Computed values

According to DFT (LDA), tetragonal Sr3Zn (space group #123) (+3% (001) biaxial strain) has a volume of 36 Å³ per atom. At the DFT (r2SCAN) level, rhombohedral LiNi2IO6 (space group #146) shows a volume of 10 Å³ per atom. At the MACE-MPA-0 (machine-learned potential) level, monoclinic CuFe2Se4 (space group #12) shows a volume of 18 Å³ per atom. According to PET-OMat-S (machine-learned potential), YbScRh2Te2 (space group P-4m2) (-1% biaxial strain in the (001) plane) has a volume of 21 Å³ per atom.